Calculated properties

HSE06 on r2SCAN+rVV10 geometries gives polar orthorhombic HfO₂ (space group 29) with cation-site Sc at 12.5% and compensating O vacancies on 3.12% of the O sublattice ((111) film at -2% biaxial strain, one quasi-random Hf28Sc4O62 cell, lowest unconstrained path found for polarization reversal in 32 formula units) (remark: not checked against measurements) a ferroelectric switching energy barrier of 31.9 meV per formula unit.

RPBE//rev-vdW-DF2 gives RhCl(CO)₂* → Rh(CO)₂* + Cl* on Rh(211) already carrying 11.2 × 10¹⁴ H adatoms/cm² (1.07 nm² cell) (remark: the barrier may be too high, as the path starts above the reactants' lowest state) an activation energy (E_a) relative to the adsorbed reactant state of 0.34 eV.

RPBE//r2SCAN+rVV10 gives the reaction Al(OH)3* → Al vacancy + Al(OH)3(g) at a top Al atom (originally bonded to 5 F) on surface site with coordination number 5 on α-AlF₃(011̄2) (1.92 nm² cell) (remark: not checked against measurements) an etch product desorption energy of 3.63 eV.

G0W0@r2SCAN + r2SCAN+rVV10 relaxation energies gives Pd at an interstitial site in orthorhombic Sb₂S₃ (remark: a lower state may be missing; less sure for a partly filled d or f shell; not converged with the cell's size; not checked against measurements) an ε(2+/4+) − E_v of 0.32 eV and an ε(0/2+) − E_v of 0.68 eV.